First-principles data

## In3BP4 in P-43m, #215, under 1 GPa
PBEsol results
me*: 0.27 mₑ